Task: estimate the r2SCAN+rVV10 result for AgAsS2 (R-3, #148).
Answer: compression modulus 38 GPa

Task: estimate the r2SCAN+rVV10 result for TlLa4Te3 (I4/mmm).
Answer: compression modulus 57 GPa

Task: estimate the r2SCAN+rVV10 result for YSb3S6 (P21/m, #11).
Answer: compression modulus 35 GPa

Task: estimate the r2SCAN+U result for Mg2MnSbO6 (P1, #1).
Answer: compression modulus 168 GPa

Q: What does r²SCAN give for CuZnW2O8 (P-1, #2)?
A: The compression modulus is 139 GPa.

Q: What does r²SCAN give for Pr6Ni2N (P21/c, #14)?
A: The compression modulus is 52 GPa.

Task: estimate the r²SCAN result for La2Pt3Ge (Pmm2, #25).
Answer: compression modulus 108 GPa

Task: estimate the r2SCAN+rVV10 result for La3Mg7In4 (Immm, #71).
Answer: compression modulus 46 GPa

Task: estimate the r2SCAN+rVV10 result for PdTe5 (P2/m).
Answer: compression modulus 42 GPa

Task: estimate the r²SCAN result for Rh3ZnB (Pm-3m, #221).
Answer: compression modulus 211 GPa

Q: What does r²SCAN give for ScNb2O6 (P21/c)?
A: The compression modulus is 187 GPa.

Q: What does r²SCAN give for W2NiP3 (C2/m, #12)?
A: The compression modulus is 216 GPa.

Q: What does r²SCAN give for Sr3CaO4 (Imm2, #44)?
A: The compression modulus is 79 GPa.

Task: estimate the r²SCAN result for SrCa2WN4 (Pbca, #61).
Answer: compression modulus 79 GPa

Task: estimate the r²SCAN result for GaAlAsP (Cc, #9).
Answer: compression modulus 81 GPa

Task: estimate the r2SCAN+rVV10 result for Na12LiIn6 (R-3, #148).
Answer: compression modulus 18 GPa

Q: What does r²SCAN give for CaAl2Ge2 (P-3m1)?
A: The compression modulus is 64 GPa.

Q: What does r2SCAN+rVV10 give for defect chalcopyrite HgIn2Se4?
A: The compression modulus is 34 GPa.

Q: What does r2SCAN+U give for ZnMnF6 (R-3, #148)?
A: The compression modulus is 36 GPa.

Q: What does r²SCAN give for K3PS4 (Pnma, #62)?
A: The compression modulus is 19 GPa.

Q: What does r2SCAN+rVV10 give for CsSb2F7 (C2/c, #15)?
A: The compression modulus is 23 GPa.

Task: estimate the r²SCAN result for TiNb5 (Cmmm).
Answer: compression modulus 162 GPa

Q: What does r2SCAN+rVV10 give for InGaBi2 (P-4m2, #115)?
A: The compression modulus is 37 GPa.

Task: estimate the r²SCAN result for Y3Sc2Ge3 (P63/mcm, #193).
Answer: compression modulus 80 GPa

Q: What does r²SCAN give for Sr2YAg5Se6 (C2/m, #12)?
A: The compression modulus is 53 GPa.

Task: estimate the r2SCAN+rVV10 result for Sc9Mg3O2 (P-3m1, #164).
Answer: compression modulus 74 GPa

Task: estimate the r2SCAN+rVV10 result for 2H-PbI2.
Answer: compression modulus 14 GPa
In the lab, it shows a bulk modulus of 15.3 GPa.

Task: estimate the r²SCAN result for tetragonal BaCu2S2.
Answer: compression modulus 73 GPa

Task: estimate the r²SCAN result for infinite-layer BaCuO2.
Answer: compression modulus 112 GPa
As measured, BaCuO2 (Im-3m) has a bulk modulus of 114 GPa.

Task: estimate the r2SCAN+rVV10 result for La4Ir2I3 (P-3m1, #164).
Answer: compression modulus 34 GPa

Task: estimate the r²SCAN result for Fe4CoB2P (I4/mcm).
Answer: compression modulus 193 GPa

Task: estimate the GGA-PBEsol result for ZrTi3N4 (Cmmm).
Answer: compression modulus 288 GPa